Formula & Space group & Method & Result & measured \\
\hline
Ti$_4$Os$_5$Ge(100) slab & P2$_1$/m, monoclinic & r²SCAN & vacuum work function 3.4 eV & - \\
ZnAl$_2$As$_2$Te & Pmn2$_1$, orthorhombic & r²SCAN & magnetization M 0.0 μB/atom & - \\
L12 Mn$_3$Ir & - & r²SCAN & largest atomic magnetic moment 3.75 μB; saturation magnetization 0.78 T; absolute spin polarisation at the Fermi level 36 %; E(lowest non-FM order) − E(FM) -396 meV per magnetic atom & ordered moment = 2.6 μB (L12 (AuCu3 type), for Mn) \\
AgCd$_2$InSe$_4$ & I$\bar{4}$2m, tetragonal & r²SCAN & density 5.57 g/cm³; energy relative to competing phases 1 meV/atom; atomization energy per atom 2.84 eV per atom & - \\
Ti$_{48}$PbSi$_{15}$ & P$\bar{6}$m2, hexagonal & r²SCAN & formation energy -0.4 eV per atom & - \\
Ca$_2$GeO$_4$ (calcium orthogermanate) & Pbam, orthorhombic & HSE06 & magnetization M 0.0 μB/atom & - \\
RhSnSb & F$\bar{4}$3m, cubic & r²SCAN & K$_0$ 113 GPa & - \\
Co$_2$AlSi & Fm$\bar{3}$m, cubic & r²SCAN & largest atomic magnetic moment 0.74 μB; saturation magnetization 0.33 T; absolute spin polarisation at the Fermi level 56 %; E(lowest non-FM order) − E(FM) 59 meV per magnetic atom & - \\
LuTi2O5F & Pnma & HSE06 & calculated min. direct gap 4.67 eV; density 6.12 g/cm³; energy relative to competing phases 22 meV/atom & - \\
Ba$_6$SrNi$_2$W$_3$O$_{18}$ & P$\bar{3}$m1, trigonal & r²SCAN & modulus of elasticity in shear 64 GPa; Young's modulus 163 GPa & - \\
ordered Ge$_{0.1}$Si$_{0.9}$ & C222$_1$, orthorhombic & r2SCAN+rVV10 & density 2.61 g/cm³; energy relative to competing phases 53 meV/atom; atomization energy per atom 4.69 eV per atom & - \\
Hf$_3$Cd$_2$B$_4$ & P$\bar{3}$m1, trigonal & r²SCAN & K$_0$ 146 GPa & - \\